Relaxed structures from a DFT study of N on As's site at the Ga core of the perfect 60° dislocation in GaAs (F-43m)

They can include metastable forms and reference structures, such as a clean host or a free molecule. Learned potentials proposed many of the starting structures, and made any amorphous part.

The defect in the dipole's cell (As287Ga288N), relaxed in r2SCAN:
576
Lattice="18.9511 -19.7375 -0.8986 22.6495 19.7375 0.508 0 0 16.0337" pbc="T T T"
As 24.818 -0.419 -0.224
As 23.016 -3.702 0.013
Ga 18.338 -2.868 -0.001
Ga 25.319 -2.86 0.017
Ga 23.183 -6.167 0.142
As 16.102 -3.746 0.085
As 20.648 -16.862 0.21
Ga 23.029 -16.026 0.207
As 23.194 -13.558 0.236
As 25.614 -10.272 0.231
Ga 20.93 -9.45 0.222
As 20.876 -6.988 0.163
As 27.962 -6.916 0.207
Ga 16.268 -6.188 0.223
As 30.339 -3.432 0.19
Ga 16.125 -16.039 0.269
As 16.277 -13.583 0.327
Ga 25.559 -12.765 0.252
Ga 18.582 -12.741 0.266
As 18.625 -10.284 0.267
Ga 27.963 -9.437 0.271
Ga 30.305 -5.99 0.273
Ga 14.066 -9.479 0.386
As 14.012 -7.056 0.389
Ga 11.643 -3.017 0.415
As 11.137 -0.641 0.384
As 11.78 -10.289 0.511
Ga 32.881 -2.739 0.495
Ga 9.47 -6.371 0.621
As 7.155 -7.051 0.726
As 9.47 -3.988 0.745
As 40.428 -0.44 0.664
As 33.503 -0.318 0.737
Ga 35.917 0.435 0.695
As 36.463 2.861 0.839
Ga 5.148 -2.879 0.877
Ga 1.2 0.439 1.048
Ga 32.138 3.971 1.009
Ga 34.445 7.042 0.962
As 5.702 -0.457 1.073
Ga 8.13 0.325 1.066
As 8.825 2.74 1.138
As 29.901 3.114 1.146
As 32.13 6.36 1.061
Ga 27.55 7.073 1.242
Ga 29.797 10.28 1.164
Ga 11.361 3.452 1.266
As 11.32 6.004 1.251
Ga 13.656 6.925 1.327
As 13.668 9.446 1.274
As 27.502 9.492 1.258
Ga 16.016 10.257 1.349
Ga 25.28 13.527 1.342
Ga 25.443 3.757 1.412
As 25.3 6.198 1.353
As 18.468 6.254 1.407
Ga 20.696 7.378 1.396
N 20.673 9.45 1.378
Ga 22.612 10.141 1.362
As 22.961 12.633 1.383
As 16.078 12.751 1.355
Ga 18.442 13.551 1.399
As 25.477 15.996 1.42
As 14.462 -0.517 1.548
As 16.289 2.887 1.464
As 23.205 2.885 1.507
Ga 18.602 3.758 1.492
As 18.626 16.013 1.46
Ga 20.998 16.86 1.467
Ga 16.693 0.424 1.668
Ga 23.615 0.439 1.736
As 21.363 -0.43 1.751
As 28.273 -0.354 1.775
As 19.521 -3.71 2.025
Ga 21.796 -2.874 1.987
As 26.604 -3.65 2.065
Ga 14.938 -2.911 2.071
Ga 28.95 -2.767 2.122
Ga 30.268 0.907 2.068
Ga 19.54 -16.024 2.223
Ga 22.043 -12.733 2.241
As 22.097 -10.266 2.229
Ga 24.429 -9.451 2.225
As 17.422 -7.01 2.227
As 24.392 -6.974 2.162
Ga 19.7 -6.166 2.159
Ga 26.719 -6.132 2.188
As 17.203 -16.887 2.26
As 19.713 -13.564 2.263
Ga 15.182 -12.731 2.346
As 29.13 -10.315 2.295
Ga 17.484 -9.458 2.276
As 31.484 -6.886 2.307
As 15.198 -10.295 2.375
Ga 12.871 -6.258 2.411
Ga 33.863 -6.126 2.446
As 12.756 -3.842 2.397
Ga 10.631 -9.52 2.539
As 34.019 -3.641 2.505
As 10.613 -7.121 2.598
Ga 36.457 -2.875 2.571
As 36.973 -0.442 2.689
Ga 39.355 0.416 2.678
Ga 6.059 -6.213 2.751
Ga 8.454 -3.098 2.79
Ga 32.571 0.73 2.786
As 6.15 -3.782 2.855
Ga 35.465 3.784 2.864
As 35.541 6.208 2.944
As 2.272 -0.423 3.044
As 33.172 3.085 2.982
As 9.045 -0.73 3.093
Ga 4.65 0.432 3.074
As 5.208 2.861 3.106
Ga 7.657 3.62 3.137
Ga 30.992 7.117 3.088
As 30.952 9.518 3.145
Ga 19.694 10.136 3.07
Ga 28.758 3.907 3.168
As 7.765 6.113 3.162
As 28.713 6.314 3.227
Ga 10.145 6.892 3.234
Ga 26.318 10.305 3.241
As 12.675 2.711 3.308
As 17.279 9.443 3.305
As 24.011 9.452 3.299
Ga 12.503 10.32 3.258
As 19.61 12.637 3.342
As 26.407 12.734 3.328
Ga 13.148 0.241 3.429
As 26.594 2.919 3.422
Ga 14.996 3.646 3.423
As 14.886 6.129 3.353
As 21.841 6.258 3.352
Ga 17.21 6.977 3.387
Ga 24.144 7.013 3.369
Ga 21.897 13.555 3.379
Ga 24.431 16.88 3.436
As 19.767 2.88 3.522
Ga 22.016 3.774 3.46
As 22.099 16.012 3.456
As 17.904 -0.431 3.72
Ga 20.163 0.428 3.713
Ga 27.042 0.504 3.726
As 24.82 -0.422 3.782
As 23.016 -3.703 4.022
Ga 18.338 -2.869 4.006
Ga 25.32 -2.862 4.026
As 16.102 -3.746 4.092
As 20.649 -16.864 4.217
Ga 23.029 -16.027 4.214
As 23.194 -13.559 4.244
As 25.616 -10.273 4.24
Ga 20.931 -9.451 4.232
As 20.876 -6.989 4.172
As 27.964 -6.917 4.216
Ga 16.268 -6.189 4.231
Ga 23.183 -6.168 4.151
As 30.34 -3.433 4.198
Ga 16.125 -16.039 4.278
As 16.277 -13.584 4.336
Ga 25.559 -12.765 4.26
Ga 18.582 -12.741 4.275
As 18.625 -10.284 4.276
Ga 27.964 -9.437 4.28
Ga 30.307 -5.99 4.28
Ga 14.065 -9.479 4.394
As 14.011 -7.056 4.397
Ga 11.642 -3.018 4.422
As 11.137 -0.643 4.388
As 11.78 -10.29 4.52
Ga 32.881 -2.742 4.503
Ga 9.466 -6.372 4.627
As 7.15 -7.052 4.731
As 40.43 -0.447 4.67
As 33.502 -0.32 4.747
Ga 35.916 0.436 4.705
As 9.467 -3.989 4.751
As 36.462 2.861 4.849
Ga 5.166 -2.859 4.885
Ga 32.138 3.97 5.018
Ga 34.444 7.04 4.971
As 5.709 -0.442 5.081
Ga 8.136 0.331 5.075
Ga 1.201 0.436 5.054
As 8.828 2.744 5.146
As 32.129 6.359 5.069
As 29.901 3.113 5.155
Ga 27.55 7.08 5.245
As 27.469 9.498 5.239
Ga 29.774 10.279 5.159
Ga 11.364 3.455 5.274
As 11.325 6.008 5.258
Ga 13.663 6.929 5.333
As 13.708 9.449 5.265
As 20.667 9.442 5.286
Ga 16.076 10.27 5.321
Ga 25.437 3.747 5.419
As 18.412 6.162 5.409
As 25.305 6.19 5.36
Ga 20.723 6.993 5.404
Ga 22.965 10.268 5.357
As 23.021 12.729 5.381
As 16.08 12.752 5.351
Ga 18.453 13.488 5.369
Ga 25.319 13.585 5.351
As 18.638 15.972 5.446
As 25.5 16.037 5.428
As 16.254 2.84 5.471
As 23.191 2.896 5.49
Ga 18.553 3.7 5.502
Ga 20.999 16.85 5.47
As 14.446 -0.541 5.554
Ga 16.675 0.391 5.677
Ga 23.61 0.448 5.732
As 21.362 -0.431 5.759
As 28.273 -0.355 5.784
As 19.52 -3.711 6.032
Ga 21.796 -2.874 5.995
As 26.606 -3.652 6.074
Ga 14.931 -2.927 6.08
Ga 28.952 -2.768 6.131
Ga 30.268 0.906 6.079
Ga 19.541 -16.026 6.23
Ga 22.044 -12.734 6.25
As 22.099 -10.267 6.238
Ga 24.432 -9.451 6.235
As 17.421 -7.011 6.235
As 24.394 -6.974 6.171
Ga 19.699 -6.167 6.167
Ga 26.721 -6.133 6.197
As 17.204 -16.89 6.267
As 19.713 -13.566 6.271
As 29.144 -10.314 6.297
Ga 17.481 -9.459 6.285
As 31.49 -6.887 6.313
Ga 15.181 -12.732 6.355
As 15.195 -10.296 6.384
Ga 12.865 -6.265 6.419
As 12.748 -3.852 6.405
Ga 10.621 -9.523 6.542
Ga 33.87 -6.13 6.457
As 34.025 -3.646 6.51
As 10.607 -7.124 6.604
Ga 36.468 -2.897 6.564
As 36.979 -0.458 6.688
Ga 39.358 0.411 6.684
Ga 6.067 -6.208 6.762
Ga 8.458 -3.096 6.799
Ga 32.572 0.728 6.796
As 6.156 -3.777 6.863
Ga 35.464 3.78 6.876
As 33.17 3.085 6.992
As 35.539 6.205 6.955
As 9.048 -0.729 7.101
As 2.272 -0.417 7.054
Ga 4.651 0.436 7.084
As 5.209 2.864 7.115
Ga 7.659 3.622 7.145
Ga 30.989 7.118 7.095
As 30.939 9.519 7.143
Ga 28.754 3.91 7.174
As 7.768 6.115 7.17
As 28.709 6.317 7.233
Ga 10.149 6.893 7.242
As 12.67 2.706 7.318
Ga 12.524 10.319 7.255
Ga 19.515 10.256 7.342
Ga 26.38 10.306 7.284
As 26.42 12.741 7.336
Ga 13.146 0.235 7.437
As 26.591 2.917 7.429
Ga 14.989 3.637 7.433
As 14.884 6.123 7.362
As 21.879 6.165 7.419
Ga 17.213 6.96 7.402
Ga 24.157 7.008 7.371
As 17.192 9.437 7.364
As 24.102 9.455 7.357
As 19.583 12.715 7.4
Ga 21.908 13.558 7.398
Ga 24.433 16.887 7.448
As 19.763 2.862 7.528
Ga 22.036 3.711 7.499
As 22.099 16.016 7.467
As 17.897 -0.444 7.729
Ga 20.155 0.416 7.723
Ga 27.039 0.501 7.734
As 24.815 -0.421 7.785
As 23.015 -3.704 8.03
Ga 18.334 -2.878 8.015
Ga 25.319 -2.86 8.031
As 16.098 -3.754 8.102
As 20.649 -16.861 8.227
Ga 23.031 -16.025 8.224
As 25.625 -10.271 8.248
Ga 20.93 -9.452 8.239
As 20.876 -6.99 8.179
As 27.968 -6.915 8.226
Ga 16.264 -6.195 8.239
Ga 23.183 -6.169 8.158
As 30.344 -3.435 8.208
Ga 16.126 -16.044 8.286
As 16.277 -13.587 8.344
As 23.196 -13.557 8.253
Ga 25.562 -12.764 8.269
Ga 18.581 -12.744 8.283
As 18.624 -10.286 8.283
Ga 27.978 -9.436 8.288
Ga 30.313 -5.993 8.29
Ga 14.057 -9.481 8.402
As 14.007 -7.059 8.406
Ga 11.643 -3.02 8.432
As 11.137 -0.644 8.4
As 11.768 -10.289 8.527
Ga 32.889 -2.747 8.512
Ga 9.469 -6.371 8.638
As 7.156 -7.05 8.742
As 40.43 -0.444 8.681
Ga 35.924 0.416 8.711
As 9.469 -3.988 8.761
As 33.507 -0.324 8.754
Ga 5.168 -2.857 8.893
As 36.465 2.848 8.856
Ga 32.133 3.973 9.026
Ga 34.44 7.042 8.978
As 5.709 -0.441 9.09
Ga 8.136 0.33 9.084
Ga 1.201 0.44 9.065
As 32.125 6.362 9.078
As 8.826 2.744 9.155
As 29.895 3.119 9.164
Ga 29.803 10.28 9.181
Ga 11.36 3.451 9.284
As 11.322 6.004 9.268
Ga 13.66 6.922 9.345
Ga 27.557 7.078 9.258
As 13.675 9.444 9.293
As 27.511 9.497 9.274
Ga 25.44 3.746 9.429
As 18.406 6.152 9.424
As 25.31 6.19 9.37
Ga 20.71 6.986 9.42
As 20.662 9.445 9.394
Ga 16.019 10.269 9.367
Ga 22.965 10.279 9.37
As 23.027 12.734 9.398
As 16.073 12.754 9.372
Ga 18.434 13.538 9.414
Ga 25.329 13.587 9.358
As 25.502 16.039 9.437
As 16.252 2.835 9.48
As 23.205 2.867 9.524
Ga 18.554 3.687 9.508
As 18.631 16.003 9.476
Ga 21.002 16.855 9.484
As 14.444 -0.544 9.563
Ga 16.673 0.387 9.685
As 21.361 -0.436 9.768
As 28.271 -0.353 9.792
Ga 23.616 0.429 9.752
As 19.518 -3.715 10.041
Ga 21.793 -2.877 10.003
As 26.603 -3.646 10.083
Ga 14.93 -2.93 10.089
Ga 28.951 -2.767 10.138
Ga 30.266 0.91 10.08
Ga 19.541 -16.026 10.241
As 22.099 -10.266 10.245
Ga 24.432 -9.451 10.24
As 17.419 -7.014 10.243
As 24.393 -6.973 10.178
Ga 19.698 -6.17 10.175
Ga 26.72 -6.129 10.204
As 17.204 -16.891 10.277
As 19.713 -13.566 10.28
Ga 22.044 -12.734 10.258
As 29.143 -10.315 10.318
Ga 17.48 -9.461 10.291
As 31.49 -6.888 10.33
Ga 15.181 -12.732 10.361
As 15.194 -10.297 10.389
Ga 12.865 -6.267 10.429
As 12.747 -3.853 10.416
Ga 33.869 -6.132 10.477
As 34.025 -3.647 10.528
Ga 10.623 -9.523 10.561
As 10.607 -7.124 10.616
Ga 36.468 -2.899 10.601
As 36.979 -0.459 10.711
Ga 39.358 0.41 10.697
Ga 6.068 -6.208 10.772
Ga 8.458 -3.096 10.808
Ga 32.57 0.729 10.798
As 6.156 -3.777 10.872
Ga 35.464 3.781 10.877
As 33.17 3.085 10.996
As 35.539 6.205 10.958
As 9.048 -0.729 11.11
As 2.272 -0.417 11.064
Ga 4.651 0.436 11.093
As 5.209 2.864 11.125
Ga 30.99 7.119 11.108
Ga 7.658 3.621 11.155
Ga 28.754 3.912 11.188
As 7.768 6.115 11.18
As 28.71 6.319 11.249
As 30.942 9.52 11.173
As 12.67 2.705 11.327
Ga 10.149 6.892 11.253
Ga 12.521 10.318 11.288
Ga 26.382 10.306 11.298
As 26.42 12.741 11.346
Ga 13.146 0.234 11.447
As 26.591 2.92 11.443
Ga 14.989 3.637 11.441
As 14.884 6.122 11.374
As 21.878 6.167 11.431
Ga 17.213 6.96 11.42
Ga 24.157 7.009 11.378
As 17.193 9.437 11.387
As 24.103 9.456 11.366
Ga 19.515 10.256 11.446
As 19.583 12.716 11.422
Ga 21.909 13.558 11.418
As 19.764 2.863 11.539
Ga 22.035 3.714 11.516
As 22.1 16.016 11.479
Ga 24.433 16.887 11.458
As 17.898 -0.443 11.737
Ga 20.156 0.417 11.73
Ga 27.04 0.504 11.744
As 24.814 -0.413 11.809
As 23.015 -3.702 12.038
Ga 18.335 -2.877 12.023
Ga 25.317 -2.856 12.045
As 16.099 -3.753 12.111
As 20.649 -16.865 12.237
Ga 23.029 -16.027 12.233
Ga 20.93 -9.45 12.247
As 20.875 -6.988 12.188
As 27.963 -6.915 12.233
Ga 16.266 -6.194 12.248
Ga 23.183 -6.167 12.167
As 30.34 -3.433 12.215
Ga 16.125 -16.039 12.293
As 23.194 -13.559 12.262
Ga 25.559 -12.765 12.277
Ga 18.581 -12.741 12.291
As 18.624 -10.284 12.291
As 25.615 -10.272 12.256
Ga 27.963 -9.436 12.296
Ga 30.307 -5.99 12.3
As 16.277 -13.583 12.351
Ga 14.065 -9.482 12.41
As 14.01 -7.059 12.415
Ga 11.641 -3.021 12.442
As 11.137 -0.645 12.41
As 11.779 -10.291 12.536
Ga 32.881 -2.741 12.521
Ga 9.466 -6.372 12.649
As 40.43 -0.448 12.693
Ga 35.916 0.436 12.718
As 7.15 -7.051 12.755
As 9.466 -3.989 12.771
As 33.501 -0.319 12.761
Ga 5.167 -2.859 12.902
As 36.462 2.861 12.862
Ga 32.138 3.971 13.033
Ga 34.444 7.039 12.986
As 5.709 -0.443 13.099
Ga 8.136 0.33 13.092
Ga 1.201 0.435 13.076
As 32.129 6.359 13.086
As 8.828 2.744 13.165
As 29.901 3.114 13.171
Ga 29.778 10.28 13.204
Ga 11.365 3.454 13.294
As 11.325 6.006 13.278
Ga 27.552 7.083 13.271
As 13.707 9.448 13.321
As 27.474 9.501 13.31
Ga 25.439 3.751 13.442
As 18.411 6.162 13.44
As 25.307 6.194 13.381
Ga 13.663 6.928 13.356
Ga 20.721 6.995 13.435
Ga 16.075 10.268 13.412
Ga 22.967 10.267 13.383
As 23.022 12.728 13.415
As 16.08 12.751 13.393
Ga 25.32 13.585 13.365
As 25.501 16.036 13.446
As 16.254 2.84 13.489
Ga 18.553 3.7 13.515
As 20.669 9.445 13.502
Ga 18.453 13.488 13.459
As 18.639 15.971 13.505
Ga 21 16.849 13.498
As 14.446 -0.54 13.573
As 23.191 2.907 13.558
Ga 16.675 0.392 13.694
As 21.362 -0.428 13.778
As 28.271 -0.353 13.801
Ga 23.609 0.456 13.771
Ga 21.795 -2.871 14.012
As 19.521 -3.709 14.051
As 26.603 -3.649 14.091
Ga 14.931 -2.926 14.096
Ga 28.95 -2.766 14.148
Ga 30.267 0.907 14.094
Ga 19.54 -16.024 14.248
Ga 24.429 -9.451 14.25
As 24.392 -6.973 14.187
Ga 19.7 -6.166 14.185
Ga 26.718 -6.131 14.213
As 17.203 -16.887 14.284
As 19.712 -13.564 14.288
Ga 22.043 -12.733 14.266
As 22.097 -10.266 14.254
As 29.129 -10.315 14.319
Ga 17.484 -9.458 14.301
As 17.421 -7.01 14.253
As 31.484 -6.886 14.335
Ga 15.182 -12.73 14.371
As 15.198 -10.295 14.4
Ga 12.868 -6.265 14.437
As 12.749 -3.852 14.424
Ga 33.863 -6.126 14.488
As 34.019 -3.641 14.532
Ga 10.631 -9.523 14.564
As 10.61 -7.124 14.623
Ga 36.458 -2.875 14.595
As 36.973 -0.442 14.711
Ga 39.355 0.416 14.703
Ga 6.06 -6.213 14.784
Ga 8.455 -3.098 14.819
Ga 32.571 0.73 14.81
As 6.151 -3.782 14.881
Ga 35.465 3.784 14.888
As 33.172 3.086 15.006
As 35.541 6.208 14.969
As 9.047 -0.73 15.118
As 2.273 -0.423 15.075
Ga 4.651 0.432 15.103
As 5.208 2.861 15.133
Ga 30.992 7.116 15.115
Ga 7.657 3.62 15.163
Ga 28.759 3.908 15.192
As 7.765 6.113 15.187
As 30.952 9.517 15.173
As 12.677 2.711 15.338
As 28.712 6.315 15.254
Ga 10.145 6.892 15.259
Ga 12.501 10.32 15.284
Ga 26.319 10.306 15.342
As 26.595 2.92 15.449
As 14.887 6.13 15.382
Ga 17.212 6.978 15.435
Ga 24.147 7.018 15.38
As 17.285 9.444 15.448
As 24.012 9.456 15.43
As 26.407 12.736 15.356
Ga 21.9 13.556 15.437
Ga 13.15 0.24 15.458
As 19.767 2.88 15.547
Ga 14.999 3.647 15.452
As 21.845 6.262 15.493
As 19.61 12.643 15.48
As 22.101 16.012 15.491
Ga 24.433 16.881 15.469
Ga 22.015 3.778 15.556
As 17.903 -0.43 15.747
Ga 20.162 0.429 15.741
Ga 19.698 10.141 15.718
Ga 27.041 0.505 15.753
